{"compound": "Sc2Ni", "space_group": "Fd-3m", "system": "compare: structure", "method": "LDA against the same structure", "energy in LDA above the lower structure in its try's report [meV per atom]": 17}
{"compound": "LiGdSiO4", "space_group": "Pnma", "system": "compare: structure", "method": "LDA against the same structure relaxed again", "energy in LDA above the lower structure in its try's report [meV per atom]": 34}
{"compound": "B1 ScS", "system": "compare: structure", "method": "LDA against the same structure relaxed again", "energy in LDA above the lower structure in its try's report [meV per atom]": 19}
{"compound": "Gd2Ge2O7", "space_group": "No. 227", "system": "compare: structure", "method": "LDA against the same structure relaxed again", "energy in LDA above the lower structure in its try's report [meV per atom]": -52}
{"compound": "anatase-type ZrO2", "system": "compare: structure", "method": "LDA against the same structure relaxed again", "energy in LDA above the lower structure in its try's report [meV per atom]": 83}
{"compound": "Nb2O5", "space_group": "Pnma", "system": "compare: structure", "method": "LDA against the same structure relaxed again", "energy in LDA above the lower structure in its try's report [meV per atom]": 57}